Simulation summary

We ran SevenNet-0 (machine-learned potential) on Sc2LuAlO6 (R3, #146) and found that its K0 is 180 GPa.
When ZnHgTe2 (P4/mmm, #123) is calculated with PBEsol, the K0 is 62 GPa.
We ran SevenNet-0 (machine-learned potential) on MgTi2S2Se2 (C2/m, #12) and found that its K0 is 61 GPa.
We ran PET-OMAD-S (machine-learned potential) on Pt4GeSi3 (Cmc21, #36) and found that its K0 is 180 GPa.
When PbSi2C3 (P3m1) is calculated with PBE, the K0 is 155 GPa.
We ran PBE+D3(BJ) on CdZnCl4 (P2/m, #10) and found that its K0 is 23 GPa.
When TiNb3Ru4 (P4/mmm) is calculated with SevenNet-0 (machine-learned potential), the K0 is 231 GPa.
When CaSrSn2O6 (Fm-3m, #225) is calculated with rigid-ion Morse (force field), the K0 is 157 GPa.